We ran r²SCAN+SOC on orthorhombic GaInSc3N5 (Imm2) (remark: doubtful) and found that its electron effective mass m* is 0.84 mₑ.